Computed values

With r²SCAN+SOC, we obtain for tetragonal Bi3In5 in I4/mcm, No. 140 (-3% uniaxial strain along [110]) an electronic density of states near the Fermi level (within about 0.4 eV) of 0.427 states/eV per atom.
Calculations on trigonal PtSSe in P3m1, No. 156 (+1% uniaxial strain along [1-100]) with optB88-vdW yield an electronic density of states near the Fermi level (within about 0.4 eV) of 0.205 states/eV per atom.
With LDA, we obtain for monoclinic V3TiO8 in Cm, No. 8 (-2.4% biaxial strain in the (001) plane) an electronic density of states near the Fermi level (within about 0.4 eV) of 0.434 states/eV per atom, a degree of spin polarisation around E_F of 75.71 % and a max. atomic spin moment m_s of 1.103 μB.
With MS2, we obtain for orthorhombic Fe4Li4PAs3 in Amm2, No. 38 (remark: doubtful: the result may owe much to the strain of another method's geometry) an electronic density of states near the Fermi level (within about 0.4 eV) of 0.301 states/eV per atom, a degree of spin polarisation around E_F of 1.31 % and a max. atomic spin moment m_s of 0.814 μB.